Relaxed structures from a DFT study of a Si vacancy near the interface of pseudomorphic Ge on Si(001)

They can include metastable forms and reference structures, such as a clean host or a free molecule. Learned potentials proposed many of the starting structures, and made any amorphous part.

A periodic cell (Ge240Si239), relaxed in HSE06:
479
Lattice="12.174 12.174 0 -12.174 12.174 0 0 0 33.8162" pbc="T T T"
Ge -0.602 1.821 0.69
Ge -1.828 5.481 0.694
Ge 1.828 6.695 0.696
Ge -6.701 7.914 0.686
Ge 5.482 7.91 0.685
Ge -3.049 9.135 0.685
Ge 0.606 10.349 0.696
Ge -7.913 11.564 0.684
Ge 4.261 11.563 0.693
Ge -4.257 12.798 0.665
Ge 7.919 12.78 0.689
Ge -0.611 14.008 0.685
Ge -9.13 15.21 0.685
Ge 3.035 15.224 0.69
Ge -5.484 16.421 0.665
Ge 6.688 16.438 0.689
Ge -1.828 17.655 0.684
Ge 1.822 18.871 0.688
Ge -3.04 21.305 0.686
Ge 0.612 22.521 0.688
Ge -3.652 10.97 2.142
Ge -4.87 14.609 2.149
Ge -6.089 18.249 2.142
Ge -1.217 3.65 2.155
Ge 2.436 4.864 2.155
Ge -6.09 6.09 2.157
Ge -2.438 7.31 2.156
Ge 1.217 8.522 2.161
Ge -7.305 9.74 2.155
Ge 4.871 9.735 2.156
Ge 8.523 10.954 2.157
Ge -12.171 12.171 2.159
Ge -0.002 12.181 2.155
Ge -8.522 13.387 2.155
Ge 3.65 13.394 2.155
Ge 7.304 14.609 2.152
Ge -1.219 15.831 2.155
Ge 2.43 17.048 2.159
Ge -2.435 19.478 2.155
Ge 1.217 20.696 2.157
Ge -3.045 3.044 3.617
Ge 0.608 4.259 3.619
Ge 4.262 5.476 3.616
Ge -4.263 6.698 3.619
Ge -0.611 7.914 3.621
Ge -9.13 9.131 3.619
Ge 3.044 9.13 3.621
Ge 6.696 10.346 3.619
Ge -5.476 10.355 3.611
Ge -1.829 11.569 3.616
Ge 10.348 11.564 3.62
Ge -10.346 12.781 3.621
Ge 1.825 12.785 3.619
Ge -6.695 14 3.615
Ge 5.478 14.001 3.617
Ge -3.046 15.219 3.615
Ge 0.605 16.437 3.621
Ge 4.259 17.654 3.62
Ge -4.265 18.863 3.611
Ge -0.61 20.087 3.619
Ge 1.217 2.434 5.084
Ge -3.653 4.871 5.082
Ge -0.001 6.086 5.083
Ge 3.652 7.302 5.082
Ge -4.868 8.528 5.079
Ge 7.301 8.516 5.079
Ge -1.219 9.743 5.082
Ge -9.739 10.956 5.086
Ge 2.434 10.958 5.083
Ge -6.087 12.175 5.082
Ge 6.086 12.174 5.082
Ge -2.436 13.394 5.082
Ge 9.737 13.391 5.083
Ge 1.217 14.611 5.084
Ge -7.305 15.825 5.082
Ge 4.87 15.827 5.083
Ge -3.654 17.043 5.082
Ge -0.002 18.263 5.086
Ge 3.653 19.48 5.085
Ge -1.219 21.912 5.085
Ge -0.611 1.826 6.548
Ge 3.043 3.044 6.548
Ge -1.827 5.478 6.548
Ge 1.825 6.695 6.548
Ge -6.694 7.917 6.547
Ge 5.477 7.911 6.548
Ge -3.044 9.133 6.548
Ge 9.127 9.127 6.546
Ge 0.608 10.349 6.548
Ge -7.912 11.566 6.548
Ge 4.26 11.566 6.549
Ge -4.261 12.784 6.547
Ge 7.911 12.782 6.549
Ge -0.61 14.001 6.548
Ge 3.044 15.219 6.548
Ge -5.48 16.435 6.547
Ge 6.696 16.437 6.549
Ge -1.829 17.652 6.548
Ge 1.826 18.871 6.549
Ge 0.607 22.521 6.549
Ge -1.219 3.652 8.013
Ge 2.434 4.869 8.014
Ge -6.084 6.091 8.013
Ge 6.086 6.086 8.013
Ge -2.435 7.306 8.013
Ge 1.217 8.522 8.013
Ge -7.303 9.741 8.014
Ge 4.868 9.739 8.013
Ge -3.652 10.959 8.013
Ge 8.517 10.953 8.013
Ge -0.001 12.175 8.014
Ge 12.171 12.173 8.013
Ge -8.522 13.392 8.014
Ge 3.652 13.393 8.013
Ge -4.87 14.609 8.012
Ge 7.304 14.609 8.013
Ge -1.219 15.827 8.013
Ge 2.436 17.045 8.013
Ge -2.438 19.478 8.014
Ge 1.217 20.696 8.013
Ge -3.045 3.044 9.479
Ge 0.607 4.26 9.478
Ge 4.26 5.477 9.479
Ge -4.259 6.7 9.481
Ge -0.61 7.914 9.48
Ge -9.131 9.131 9.477
Ge 3.043 9.13 9.48
Ge -5.478 10.35 9.479
Ge 6.692 10.345 9.482
Ge -1.827 11.568 9.479
Ge 10.344 11.564 9.477
Ge -10.35 12.782 9.477
Ge 1.826 12.784 9.478
Ge -6.695 14 9.479
Ge 5.478 14.001 9.479
Ge -3.045 15.218 9.479
Ge 0.609 16.436 9.476
Ge 4.263 17.655 9.477
Ge -4.263 18.869 9.479
Ge -0.61 20.087 9.477
Ge 1.216 2.434 10.942
Ge -3.653 4.871 10.944
Ge -0.002 6.086 10.944
Ge 3.652 7.303 10.944
Ge -4.867 8.527 10.948
Ge 7.3 8.517 10.948
Ge -1.219 9.742 10.944
Ge -9.74 10.956 10.942
Ge 2.435 10.958 10.944
Ge -6.087 12.175 10.945
Ge 6.086 12.174 10.944
Ge -2.437 13.394 10.944
Ge 9.737 13.39 10.943
Ge 1.217 14.611 10.942
Ge -7.303 15.825 10.945
Ge 4.87 15.828 10.943
Ge -3.654 17.043 10.945
Ge 0 18.262 10.942
Ge 3.653 19.48 10.942
Ge -1.22 21.912 10.942
Ge -0.61 1.824 12.407
Ge -1.828 5.48 12.411
Ge 1.825 6.693 12.407
Ge -6.696 7.916 12.408
Ge 5.476 7.904 12.416
Ge -3.043 9.14 12.416
Ge 9.129 9.129 12.408
Ge 0.608 10.351 12.407
Ge -7.914 11.564 12.407
Ge 4.261 11.565 12.411
Ge -4.262 12.785 12.413
Ge 7.912 12.782 12.409
Ge -0.61 14.005 12.406
Ge -9.131 15.213 12.406
Ge 3.043 15.22 12.407
Ge -5.478 16.433 12.413
Ge 6.696 16.436 12.409
Ge -1.827 17.654 12.407
Ge 1.826 18.872 12.406
Ge 0.607 22.521 12.406
Ge 0 -0.002 13.871
Ge -1.218 3.651 13.872
Ge 2.436 4.864 13.87
Ge -6.089 6.089 13.872
Ge -2.439 7.308 13.874
Ge 1.217 8.522 13.867
Ge -7.305 9.741 13.874
Ge 4.872 9.737 13.874
Ge -3.651 10.968 13.886
Ge 8.522 10.955 13.872
Ge -0.003 12.18 13.87
Ge -8.523 13.388 13.872
Ge 3.651 13.394 13.872
Ge -4.87 14.609 13.881
Ge 7.304 14.609 13.873
Ge -1.218 15.831 13.872
Ge 2.433 17.046 13.871
Ge -6.09 18.251 13.886
Ge -2.436 19.478 13.874
Ge 1.217 20.696 13.872
Ge -3.043 3.04 15.336
Ge 0.612 4.253 15.333
Ge 4.254 5.457 15.349
Ge -4.267 6.7 15.338
Ge -0.609 7.917 15.33
Ge -9.132 9.132 15.336
Ge 3.042 9.127 15.33
Ge 6.7 10.344 15.338
Ge -5.482 10.351 15.341
Ge -1.821 11.587 15.349
Ge 10.35 11.561 15.335
Ge -10.348 12.776 15.336
Ge 1.821 12.791 15.333
Ge -6.7 13.994 15.339
Ge 5.476 14.004 15.336
Ge -3.041 15.225 15.339
Ge 0.607 16.442 15.336
Ge 4.257 17.658 15.334
Ge -4.259 18.868 15.341
Ge -0.609 20.087 15.336
Ge 1.216 2.425 16.805
Ge -3.654 4.871 16.798
Ge 0.006 6.086 16.789
Ge 3.652 7.299 16.796
Ge -4.881 8.524 16.81
Ge 7.314 8.52 16.81
Ge -1.219 9.745 16.796
Ge -9.74 10.953 16.809
Ge 2.427 10.959 16.789
Ge -6.091 12.174 16.814
Ge 6.087 12.174 16.798
Ge -2.42 13.42 16.826
Ge 9.743 13.385 16.803
Ge 1.217 14.619 16.805
Ge -7.321 15.798 16.826
Ge 4.864 15.833 16.803
Ge -3.65 17.044 16.814
Ge -0.001 18.265 16.809
Ge 3.646 19.48 16.806
Ge -1.213 21.912 16.806
Si -0.603 1.811 18.215
Si -1.817 5.472 18.192
Si 1.828 6.689 18.203
Si -6.71 7.918 18.221
Si 5.477 7.912 18.201
Si -3.044 9.132 18.201
Si 0.605 10.355 18.202
Si -7.918 11.557 18.225
Si 4.25 11.572 18.192
Si -4.256 12.79 18.208
Si 7.915 12.778 18.204
Si -0.592 14.046 18.246
Si -9.148 15.172 18.246
Si 3.036 15.233 18.214
Si -5.485 16.428 18.208
Si 6.692 16.44 18.204
Si -1.823 17.661 18.225
Si 1.821 18.878 18.22
Si -3.031 21.3 18.221
Si 0.612 22.514 18.22
Si -1.214 3.646 19.55
Si -2.421 7.299 19.539
Si 1.216 8.522 19.548
Si 4.854 9.745 19.539
Si 3.647 13.399 19.55
Si 7.304 14.609 19.547
Si 2.432 4.857 19.558
Si -6.088 6.092 19.564
Si 6.083 6.084 19.554
Si -7.324 9.738 19.59
Si -3.65 10.961 19.554
Si 8.521 10.953 19.564
Si 0.001 12.187 19.558
Si -8.559 13.332 19.628
Si -4.871 14.609 19.567
Si -1.182 15.886 19.628
Si 2.435 17.061 19.581
Si -2.417 19.48 19.59
Si 1.216 20.696 19.587
Si -0.002 24.331 19.581
Si -3.045 3.044 20.901
Si 0.61 4.239 20.914
Si 4.258 5.473 20.913
Si -4.239 6.687 20.895
Si -0.603 7.906 20.907
Si 3.036 9.138 20.907
Si -5.474 10.346 20.912
Si 6.672 10.357 20.894
Si -1.825 11.571 20.913
Si 10.342 11.566 20.932
Si 1.823 12.806 20.914
Si -6.702 13.987 20.924
Si 5.478 14.001 20.901
Si -3.039 15.232 20.924
Si 4.265 17.652 20.932
Si -4.267 18.873 20.912
Si -10.39 12.671 21.028
Si 0.648 16.546 21.027
Si -0.595 20.102 20.972
Si 3.028 21.29 20.972
Si -4.812 8.52 22.241
Si 7.245 8.525 22.241
Si 1.213 2.407 22.28
Si -3.645 4.865 22.26
Si -0.001 6.073 22.263
Si 3.632 7.302 22.26
Si -1.199 9.742 22.26
Si 2.434 10.972 22.263
Si -6.116 12.152 22.276
Si 6.078 12.18 22.26
Si -2.443 13.395 22.271
Si 9.726 13.396 22.264
Si 1.22 14.637 22.28
Si -7.298 15.824 22.271
Si 4.881 15.822 22.263
Si -3.626 17.066 22.276
Si 3.696 19.481 22.312
Si -1.264 21.912 22.312
Si -9.868 10.79 22.472
Si 0.128 18.427 22.471
Si -0.622 1.805 23.619
Si -1.821 5.465 23.62
Si 1.818 6.688 23.621
Si -6.612 7.903 23.592
Si 5.447 7.915 23.617
Si -3.014 9.129 23.617
Si 9.044 9.142 23.591
Si 0.615 10.357 23.621
Si -7.946 11.513 23.64
Si 4.254 11.58 23.62
Si -4.277 12.774 23.621
Si 7.9 12.789 23.617
Si -0.614 14.017 23.624
Si -9.127 15.201 23.624
Si 3.055 15.239 23.619
Si -5.464 16.444 23.621
Si 6.707 16.43 23.617
Si -1.795 17.705 23.639
Si 2.028 19.128 23.939
Si 0.404 22.263 23.94
Si -1.216 3.636 24.98
Si 2.438 4.86 24.973
Si -6.062 6.077 24.975
Si 6.09 6.098 24.968
Si -2.421 7.297 24.974
Si 1.217 8.522 24.972
Si -7.289 9.68 24.954
Si 4.854 9.748 24.973
Si -3.656 10.947 24.969
Si 8.494 10.968 24.975
Si 12.118 12.147 24.995
Si -0.005 12.184 24.973
Si -8.533 13.363 24.974
Si 3.65 13.408 24.98
Si -4.87 14.609 24.974
Si 7.304 14.609 24.977
Si -1.208 15.855 24.974
Si 2.489 17.071 24.995
Si -2.452 19.539 24.953
Si -0.528 20.404 26.007
Si 2.961 20.99 26.009
Si -3.052 3.061 26.334
Si 0.616 4.236 26.328
Si 4.264 5.481 26.326
Si -4.245 6.695 26.331
Si -0.601 7.905 26.332
Si 3.034 9.14 26.332
Si -5.481 10.327 26.327
Si 6.678 10.349 26.331
Si -1.831 11.564 26.326
Si -10.367 12.724 26.308
Si 1.817 12.809 26.328
Si -6.703 13.991 26.321
Si 5.485 13.984 26.334
Si -3.038 15.228 26.321
Si 0.627 16.495 26.308
Si -4.26 18.892 26.327
Si 10.288 11.624 26.357
Si 4.319 17.595 26.357
Si -9.792 10.755 27.478
Si 0.052 18.465 27.477
Si 3.677 19.444 27.637
Si -1.244 21.949 27.637
Si 1.222 2.395 27.674
Si -3.649 4.878 27.694
Si 0.007 6.071 27.683
Si 3.647 7.307 27.682
Si -4.854 8.518 27.684
Si 7.288 8.527 27.684
Si -1.214 9.737 27.682
Si 2.426 10.974 27.683
Si -6.101 12.155 27.666
Si 6.082 12.167 27.694
Si -2.44 13.395 27.675
Si 9.707 13.432 27.712
Si 1.211 14.65 27.674
Si -7.301 15.824 27.675
Si 4.9 15.787 27.712
Si -3.64 17.064 27.665
Si -7.972 11.466 28.919
Si -1.768 17.753 28.919
Si -0.609 1.825 29.04
Si -1.819 5.475 29.045
Si 1.827 6.689 29.04
Si -6.69 7.911 29.015
Si 5.468 7.915 29.042
Si -3.035 9.13 29.042
Si 9.124 9.133 29.015
Si 0.607 10.355 29.04
Si 4.252 11.569 29.045
Si -4.272 12.777 29.026
Si -0.61 14.019 29.025
Si -9.13 15.2 29.025
Si 3.042 15.22 29.04
Si -5.469 16.442 29.026
Si 1.826 18.892 28.976
Si 0.607 22.501 28.976
Si 7.896 12.792 29.058
Si 6.711 16.427 29.058
Si -8.541 13.324 30.32
Si -1.2 15.894 30.32
Si -1.212 3.649 30.401
Si 2.437 4.856 30.389
Si 6.087 6.086 30.389
Si -2.431 7.303 30.398
Si 1.217 8.522 30.393
Si -7.315 9.728 30.365
Si 4.865 9.742 30.398
Si -3.653 10.959 30.389
Si 8.528 10.957 30.386
Si -0.003 12.189 30.389
Si 3.645 13.395 30.401
Si -4.87 14.609 30.376
Si 7.304 14.609 30.421
Si 2.419 17.063 30.361
Si 6.08 18.261 30.386
Si -2.426 19.491 30.365
Si 1.217 20.696 30.361
Si 0.014 24.329 30.361
Si 4.261 5.47 31.745
Si -4.266 6.695 31.747
Si -5.488 10.346 31.732
Si 6.699 10.349 31.746
Si -1.827 11.575 31.745
Si 10.362 11.557 31.734
Si -10.346 12.771 31.729
Si -6.713 13.966 31.701
Si -3.028 15.253 31.701
Si 0.606 16.447 31.729
Si 4.245 17.662 31.734
Si -4.252 18.873 31.732
Si -0.603 20.09 31.732
Si 3.036 21.302 31.732
Si -3.036 3.039 31.763
Si 0.613 4.26 31.755
Si -0.607 7.916 31.755
Si 3.041 9.128 31.755
Si 1.821 12.784 31.755
Si 5.469 14.005 31.763
Si 1.222 2.425 33.093
Si -3.654 4.871 33.105
Si 0.002 6.088 33.107
Si 3.652 7.298 33.102
Si -4.877 8.523 33.094
Si 7.31 8.521 33.094
Si -1.219 9.747 33.102
Si -9.738 10.953 33.092
Si 2.432 10.956 33.107
Si -6.09 12.171 33.087
Si 6.088 12.174 33.104
Si -2.427 13.421 33.073
Si 9.752 13.381 33.099
Si 1.211 14.62 33.093
Si -7.313 15.798 33.073
Si 4.855 15.838 33.099
Si -3.651 17.048 33.087
Si -0.002 18.266 33.092
Si 3.645 19.483 33.095
Si -1.211 21.91 33.095
